DFT results

When a neutral As vacancy in InAlAsSb (space group R3m) (28-atom cell) is calculated with PBEsol, the density of states N(E) averaged over approximately E$_F$ ± 0.4 eV is 0.393 states/eV per atom. When the In$_\text{Ag}$ defect in hcp elemental silver (6.25% In) is calculated with LDA, the density of states N(E) averaged over approximately E$_F$ ± 0.4 eV is 0.275 states/eV per atom. When TaNbC2 (space group R-3m) is calculated with r2SCAN, the density of states N(E) averaged over approximately E$_F$ ± 0.4 eV is 0.324 states/eV per atom. We ran PBEsol on trigonal NbSSe (space group P$\bar{3}$m1, trigonal) (remark: doubtful) and found that its density of states N(E) averaged over approximately E$_F$ ± 0.4 eV is 0.704 states/eV per atom. When Nb substituting for Ta in BaTaO3 (space group Pm-3m) (12.5% Nb) is calculated with r2SCAN (remark: doubtful), the density of states N(E) averaged over approximately E$_F$ ± 0.4 eV is 0.256 states/eV per atom. We ran PBE on Se substituting for As (next to 3 B and 1 Ga) in InGaBAs3 (space group P3m1) (1 in 12) (remark: doubtful) and found that its density of states N(E) averaged over approximately E$_F$ ± 0.4 eV is 0.159 states/eV per atom. When tetragonal Ta$_3$Hf$_2$C$_5$ (tantalum hafnium carbide) (space group I4/mmm, tetragonal) is calculated with r2SCAN, the density of states N(E) averaged over approximately E$_F$ ± 0.4 eV is 0.260 states/eV per atom. We ran revTPSS on monoclinic Ge$_2$NiPd$_3$Pt$_2$Si (space group Pm, monoclinic) and found that its density of states N(E) averaged over approximately E$_F$ ± 0.4 eV is 0.255 states/eV per atom.